{"compound": "ordered AuSe0.5S0.5", "space_group": "Cm", "system": "calculated at 600 K", "method": "r2SCAN+rVV10", "lattice thermal conductivity along the a axis within a single 100 nm grain [W/(m K)]": 0.88, "phonon thermal conductivity in the b direction inside one 100 nm grain [W/(m K)]": 6.0, "intragrain lattice thermal conductivity along c for a grain size of 100 nm [W/(m K)]": 2.7}